DFT results

crystal	space group	case	functional	remark	result
ordered Sr0.5Ca0.5O	I41/amd, tetragonal	Gd atom occupying a Ca lattice site, in the growth limit that most favours this defect	r2SCAN with HSE06 band edges	further charges may be stable	E_form at the VBM (q = +1) -4.15 eV; E_form at the VBM (q = 0) 0.85 eV
Ba8In8O19	Cm, monoclinic	Cl atom occupying an O lattice site, 4b site (0.28, 0.39, 0.22), under growth conditions most favorable to the defect	r2SCAN with HSE06 band edges	further charges may be stable	E_form at the VBM (q = +1) -0.44 eV